Within DFT (r2SCAN), Mg2Sc3CrS8 (space group R-3m) is found to have a density ρ of 2.79 g/cm^3, a decomposition energy (negative if stable) of 21 meV/atom and a cohesive energy per atom of 4.88 eV atom⁻¹.